Computed values

PBEsol+DMFT gives RhGa₄ (P-42₁c, No. 114) a largest lasting moment of a d shell in the paramagnet of 0.044 μB, a largest instantaneous moment of a d shell of 1.178 μB and a mass enhancement of the quasiparticles of 1.035.